Computed values

crystal	case	functional	bond order (Wiberg) between Co and the ligand sulfuryl O	Co–OH Wiberg bond index	min. Co–O(aqua) Wiberg bond order (WBO)	largest Co–O(water) Wiberg bond index
[Co(SO₄)(OH)(H₂O)₄](aq)	octahedral, singlet, ligand bound by 1 sulfuryl O; ligand, in any protonation state: sulfate	ωB97M-V/SMD//B3LYP-D4 with no outer waters	0.41	0.59	0.26	0.36